Simulation summary

r2SCAN+rVV10 predicts that Ga₃O₃(PO₄) (R3m) has a density of 4.85 g/cm³, an energy above competing phases of -7 meV/atom and a cohesive energy of 5.23 eV/atom. When it is measured, the density is 4.843 g/cm³ (trigonal, calculated from X-ray cell).
PBEsol predicts that CuSn₂As₃ (Cc) has a density of 5.76 g/cm³, an energy above competing phases of 28 meV/atom and a states at Fermi level of 0.06 per eV per atom.
r2SCAN gives LuRuH₃ (Cmcm) a density of 9.74 g/cm³, an energy above competing phases of 2 meV/atom and a cohesive energy of 4.06 eV/atom.
r2SCAN predicts that ScMgZr (I4/mmm) has a density of 3.53 g/cm³, an energy above competing phases of 265 meV/atom, a cohesive energy of 3.59 eV/atom and a states at Fermi level of 0.75 per eV per atom.
r2SCAN gives ZnIn2GeN4 (I-42m) a density of 6.57 g/cm³, an energy above competing phases of 47 meV/atom and a cohesive energy of 3.83 eV/atom.
r2SCAN predicts that HgZn₂Te₃ (Cc) has a density of 6.45 g/cm³, an energy above competing phases of 6 meV/atom and a cohesive energy of 2.14 eV/atom.
r2SCAN gives Zr(SeO₄)₂ (Pnma) a density of 4.32 g/cm³, an energy above competing phases of 31 meV/atom and a cohesive energy of 4.48 eV/atom.
r2SCAN+rVV10 gives Ca2SnSiAs4 (I-4) a density of 4.18 g/cm³, an energy above competing phases of 113 meV/atom and a cohesive energy of 3.76 eV/atom.